crystal, case, theory, remark, ¹⁷O quadrupole coupling C_Q (eQV_zz/h) [MHz]
low-density amorphous InGaZnO4 (4.75 g/cm³), "O atom (bonded to 1 In, 1 Ga and 1 Zn; 3.31 Å from the defect) at an O vacancy (charge 0; the missing O was bonded to 1 In and 3 Zn; nearest metals Zn at 1.6 Å, In at 1.6 Å, Zn at 2.3 Å, Zn at 3.0 Å and Zn at 3.1 Å)", LAK on r²SCAN geometries, such values missed their lab check; a learned potential made the glass; includes a lasting rearrangement of the glass, 4.11